First-principles data

Calculations on the reaction Ni(iPr-dad)2* → Ni(iPr-dad)* + iPr-dad* on Al/Ni-terminated NiAl(110) precovered with 21.9 Ni per nm² (1.64 nm² cell, iPr-dad: 1,4-diisopropyl-1,4-diazabutadiene) with r2SCAN+rVV10//rev-vdW-DF2 (remark: the same calculation in rev-vdW-DF2 missed its lab check on clean surfaces' barriers; the barrier may be far too high, as the path may not begin at the reactant's lowest pose; may include the slab's own magnetism; the program warned about an electronic state; DFT didn't follow the whole path) yield an energy of the activated complex relative to the reactant in the gas phase of -2.34 eV.